Calculated properties

r2SCAN+rVV10 run on bare (0001) face of ruthenium, bis(ethylcyclopentadienyl)ruthenium adsorbed on a full inhibitor layer of pyridine (bound by pyridine → pyridine*; 2.5 per nm²), 1.57 nm² cell (remark: not checked against measurements) finished: E_ads of the molecule (negative = bound) = -0.93 eV
RPBE//r2SCAN+rVV10 run on bare (110) face of tungsten, methanethiol adsorbed, 1.13 nm² cell (remark: not checked against measurements) finished: E_ads of the molecule (negative = bound) = -0.89 eV
ωB97M-V//r2SCAN+rVV10 run on a-Si3N4 surface bearing 4.3 NH2 groups and 4.3 NH groups per nm², hexamethyldisilazane adsorbed, 1.16 nm² cell (remark: not checked against measurements; one patch of a glass that a learned potential made; the slab has a lower form) finished: E_ads of the molecule (negative = bound) = -0.90 eV
HSE06-D3(BJ)//r2SCAN+rVV10 run on amorphous SiO2 with 4.1 OH/nm², tetraisopropoxohafnium adsorbed on a full inhibitor layer of (dimethylamino)trimethylsilane (bound by SiMe3(NMe2) + H* → SiC3H9* + C2H7N; 2.8 per nm²), 1.45 nm² cell (remark: not checked against measurements; one patch of a glass that a learned potential made; the slab has a lower form) finished: E_ads of the molecule (negative = bound) = -0.91 eV